Computed values

1. tetragonal NaAlSe2 [I4/mcm], (100) surface, slab thickness = 7.5 Å: HISS ionization potential 7.17 eV